PBEsol gives AlCuMnPt (space group No. 216) (spins parallel) a unit cell dimension a of 5.995 Å, a crystal density of 10.50 g/cm³ and an avg. NN distance r_NN of 2.596 Å.
r2SCAN gives MnPb4 (space group Fmmm) (remark: not the ground state) an enthalpy of formation of 0.12 eV/atom.